| Crystal | Case | Functional | Remark | Result |
|---|---|---|---|---|
| amorphous SiO2 with 4.1 OH per nm² | reaction O-H* + HfI4 → O-HfI3* + HI at a full inhibitor layer of (dimethylamino)trimethylsilane (bound by SiMe3(NMe2) + H* → SiC3H9* + C2H7N; 2.8 per nm²), less one molecule per cell,, 1.45 nm² cell, gas at 10 Pa | transition-state theory on rev-vdW-DF2//r²SCAN+rVV10 | not checked against measurements; one patch of a glass that a learned potential made; the slab has a lower form; with estimated vibrations | Arrhenius parameter E_a for the rate constant from the adsorbed state at 250 °C 0.62 eV; log10 of the first-order rate constant for reaction of the adsorbed species, in s⁻¹, at 250 °C 7.2; common logarithm of the rate coefficient for the reverse process (per second) at 250 °C 8.8; log10 of the fraction of impinging molecules that react at 250 °C -6.0 |
| NH₂/NH-terminated amorphous Si₃N₄ (4.3 NH₂/nm², 4.3 NH/nm²) | reaction C3H7Cl2Si* + H2 → C3H8Cl2Si + H* at a full inhibitor layer of trichloro(propyl)silane (bound by Si(nPr)Cl3 + H* → SiC3H7Cl2* + HCl; 2.6 per nm²), 1.16 nm² surface unit cell, gas-phase pressure of 10 Pa | transition-state theory on r²SCAN+rVV10 | this method missed its lab check on layers' densities and losses; a higher saddle may lie on the way; its edge-sharing tetrahedra may be unusually reactive; one patch of a glass that a learned potential made; the slab has a lower form | Arrhenius parameter E_a for the rate constant from the adsorbed state at 250 °C 2.00 eV; log10 of the forward prefactor in s⁻¹ at 250 °C, with the adsorbed state as the initial state 10.0; log10 of the first-order rate constant for reaction of the adsorbed species, in s⁻¹, at 250 °C -9.2; common logarithm of the rate coefficient for the reverse process (per second) at 250 °C -0.5; log10 of the fraction of impinging molecules that react at 250 °C -22.3 |